1. CuCdAlS3 (Cm), -2% biaxial strain in the (001) plane: HSE06 hybrid DFT calculated band gap 1.94 eV
2. Al₄NP₃ (P4̄m2, tetragonal), at the lattice parameters of Ga₄NP₃: evGW@r²SCAN calculated band gap 2.24 eV
3. InGaS₂ (P2₁/m, monoclinic), +0.8% (010) biaxial strain: TASK calculated band gap 1.86 eV
4. anti-rutile Ti₂N, -1% (110) biaxial strain: r2SCAN meta-GGA calculated band gap 0.00 eV
5. CsLiMnTe2 (I-4m2): r2SCAN meta-GGA (remark: not the ground state) calculated band gap 1.42 eV
6. Sc₃InN₄ (Pm3̄m, cubic): GW (G0W0@HSE06) calculated band gap 1.26 eV
7. WTiSi₃C₅ (P3m1, trigonal), under uniaxial strain of -2.4% in the [112̄0] direction: HISS calculated band gap 0.00 eV
8. InGa₄AlP₆ (P3m1, trigonal): HSE06 hybrid DFT calculated band gap 2.04 eV